Ga4TeSe3 (space group P6_3mc, No. 186) / Boltzmann equation in r2SCAN+rVV10 / relative coherence contribution to the lattice thermal conductivity at 300 K (BTE, r2SCAN): 0.28 % / lattice thermal conductivity anisotropy ratio κ_max/κ_min at 300 K (BTE, r2SCAN): 22.09 / r2SCAN BTE phonon thermal conductivity κ_ph in the direction of poorest heat conduction at 300 K: 0.82 W/(m K) / average phonon linewidth-to-frequency ratio at 300 K from the Boltzmann transport equation with r2SCAN: 0.77 % / isotropic average of the lattice thermal conductivity tensor at 300 K (Boltzmann transport, r2SCAN meta-GGA): 12.36 W/(m K)
olivine Fe2SiSe4 / r2SCAN / heat of formation: -0.4 eV/atom
CaMg2N2 (space group P-3m1, No. 164) / HSE06 / density of states effective mass of holes calculated with the HSE06 hybrid functional: 1.33 m_e / N_v*K* for holes (HSE06): 1.5 / smallest principal hole effective mass (HSE06): 0.48 m_e / largest principal hole effective mass (HSE06): 2.17 m_e / smallest HSE06-calculated vertical energy distance from the hole band to the next band near the VB edge: 0.01 eV / assured valence-band Fermi surface complexity factor N_v*K* from HSE06: 1.5
SnO(SO4) (space group C2/c, No. 15) / HSE06 / electronic contribution to the dielectric constant: 2.76 / frequency of the softest optical mode at the Brillouin-zone center: 48 cm⁻¹ / highest Γ-point phonon frequency including LO–TO splitting: 1270 cm⁻¹
MnGa2 (space group P-1, No. 2) / r2SCAN+rVV10 / atomic volume: 15 A^3/atom
ThPtAg (space group Cmcm, No. 63) / Meep, on r2SCAN / extinction ratio of the wire-grid polariser at a wavelength of 248 nm: 27.9 dB / wire-grid polarizer transmittance at 248 nm: 45 %
AgZn2InPo4 (space group I-42m, No. 121) / HSE06 / computed E_g (direct): 0.08 eV
SrCaCoN2 (space group C2/m) / HSE06 / computed bandgap energy: 1.9 eV
Ru2Ge3 (space group Pbcn), temperature: 300 / Boltzmann equation in PBEsol / PBEsol-BTE ⟨κ_lat⟩ at 300 K: 2.64 W/(m K) / lattice thermal conductivity along the least conductive direction at 300 K (BTE, PBEsol): 2.36 W/(m K) / ratio of κ_ph in the most conductive direction to that in the least conductive (300 K, Boltzmann equation, PBEsol): 1.19 / average phonon linewidth-to-frequency ratio at 300 K from the Boltzmann transport equation with PBEsol: 1.58 % / κ_C/(κ_P + κ_C) at T = 300 K (PBEsol phonon BTE): 21.75 %
ZnGaPS (space group R3m, No. 160) / HSE06 / HSE06 Fermi surface complexity factor for electrons: 3.2 / HSE06 conduction-band effective mass in the light-mass direction: 0.27 m_e / HSE06 electron effective mass along the heaviest direction: 0.44 m_e / smallest HSE06 direct gap between the first and second conduction bands near the band edge: 0.23 eV / assured N_v*K* for electrons (HSE06): 1.9 / assured electron DOS mass m_de calculated with the HSE06 hybrid functional: 0.46 m_e
Ag2CdSiTe2Se2 (space group C2, No. 5) / r2SCAN+rVV10 / atomic volume: 28 A^3/atom
β1-Cu3Al (space group Fm-3m) / r2SCAN / r2SCAN product λ⟨ω²⟩ of EPC constant and mean square phonon frequency: 111 meV² / ω_log (r2SCAN): 12.1 meV
LiAlSe2 (space group Pna21), (010) surface / r2SCAN / ionization energy: 6.4 eV
Pr9Ga4 (space group I4/m, No. 87) / r2SCAN, with independent particles / optical constant k of the film at 193 nm: 1.87 / real part of the film's complex refractive index at 193 nm: 1.05 / film thickness required to reach an optical density of 3 at 193 nm: 60 nm
La2Ag5Al5 (space group Pmmm, No. 47) / r2SCAN / magnetization M: 0.0 μ_B/atom
Ca3BiN (space group P6_3/mmc, No. 194) / r2SCAN+rVV10 / mass density: 4.81 g cm⁻³ / energy above the lowest-energy combination of other phases: 15 meV per atom / cohesion energy: 4.04 eV/atom
Au2TeSe2 (space group C2/m, No. 12) / r2SCAN+rVV10 / heat of formation: 0.1 eV/atom
Cs3YF6 (space group I4/mmm, No. 139) / the Bethe-Salpeter equation for an X-ray absorption spectrum (on r2SCAN's bands) / X-ray absorption cross section at the first maximum of the fluorine K edge from the Bethe–Salpeter equation: 2.03 Mb
Pd3Te2 (space group Cmcm, No. 63) / r2SCAN / average interband ε_2 from 800 to 2500 nm: 38.3 / ⟨σ_abs⟩/V over the 700–1350 nm band for a small sphere in H₂O: 4.2 μm² per μm³ / ⟨σ_abs⟩/V over the 400–700 nm band for a small sphere in H₂O: 25.5 μm² per μm³
ScTi9N9 (space group P-1, No. 2), (-121) face / r2SCAN / WF: 2.7 eV
Gd5Mo2O12 (space group C2/m, No. 12) / r2SCAN / shear modulus: 73 GPa / Young's modulus (Y): 191 GPa
Sc7Ga2Te2 (space group Imm2) / r2SCAN+rVV10 / heat of formation: -0.8 eV/atom
BaZn2BeO4 (space group I-42m) / Boltzmann equation in r2SCAN / relative coherence contribution to the lattice thermal conductivity at 300 K (BTE, r2SCAN): 7.04 % / lattice thermal conductivity anisotropy ratio κ_max/κ_min at 300 K (BTE, r2SCAN): 1.39 / r2SCAN BTE phonon thermal conductivity κ_ph in the direction of poorest heat conduction at 300 K: 4.00 W/(m K) / average phonon linewidth-to-frequency ratio at 300 K from the Boltzmann transport equation with r2SCAN: 2.98 % / isotropic average of the lattice thermal conductivity tensor at 300 K (Boltzmann transport, r2SCAN meta-GGA): 5.03 W/(m K) / average lattice thermal conductivity at 300 K for a grain size of 20 nm (r2SCAN): 2.52 W/(m K)
Mg4ZnSe5 (space group R3m, No. 160) / Boltzmann equation in r2SCAN+rVV10 / relative coherence contribution to the lattice thermal conductivity at 300 K (BTE, r2SCAN): 1.00 % / lattice thermal conductivity anisotropy ratio κ_max/κ_min at 300 K (BTE, r2SCAN): 1.39 / r2SCAN BTE phonon thermal conductivity κ_ph in the direction of poorest heat conduction at 300 K: 10.80 W/(m K) / average phonon linewidth-to-frequency ratio at 300 K from the Boltzmann transport equation with r2SCAN: 0.80 % / mean phonon thermal conductivity κ_ph at 300 K calculated using r2SCAN with van der Waals corrections: 13.6 W/(m K)